DFT results

Compound	Case	Theory	Remark	Result
cubic BAs	Zn substitutional on B, charge -1, atom: As with 3 B at 2.05 Å and 1 Zn at 2.27 Å, 2.3 Å from the defect	PBEsol ΔSCF on r²SCAN geometries	such values missed their lab check	As 3d BE shift vs. pristine crystal -1.04 eV
CH3NH2(a) → CH2NH2(a) + H(a) on the Mo(321) facet	-	optB88-vdW//rev-vdW-DF2	the same calculation in rev-vdW-DF2 missed its lab check	barrier height from the adsorbed reactant to the transition state 0.73 eV; TS energy vs. gas-phase reactant -0.66 eV